First-principles data

Ga8P3As5 [No. 160], Va_{As}^0 (site 1 of 5), 48-atom supercell, referenced to the pure elements by r²SCAN+D3(BJ) (remark: doubtful) => defect formation energy 3.73 eV
Sr2CuF6 [Cmce], neutral Cu vacancy, 36-atom cell, from the pure elements by HSE06 (remark: doubtful: it includes the strain energy of another functional's geometry) => defect formation energy 6.21 eV
Sr2Pt3Sn [No. 166], Pt_{i}^0, 24-atom supercell, referenced to the pure elements by MACE-MPA-0 (machine-learned potential) => defect formation energy 2.67 eV
Rb2AgAuH6 [No. 139], Va_{Ag}^0, 40-atom supercell, referenced to the pure elements by r2SCAN => defect formation energy 1.60 eV